r2SCAN on r2SCAN+rVV10 geometries predicts that a C atom (in a molecule with no bond to the surface; bonded to H, 2 C and Ru; one of 10 alike) of intact adsorbed RuCp2 on α-cristobalite SiO2(101) surface with 4.9 single silanol groups per nm² (adsorbate coverage of 0.61 per nm²) has a Bader charge of C (ground state) of -0.14 e, a Bader charge of C (with the core hole, counting its charge) of -1.21 e, an adsorbate's gain of Bader electrons with the core hole (which overstates the charge transfer) of 0.05 and a range of the initial-state C 1s shifts over the like atoms (highest less lowest) of 0.17 eV.